DFT results

We ran DFT-PBEsol on Ba3Os5O15 [P4/mbm, no. 127] and found that its bulk modulus is 202 GPa.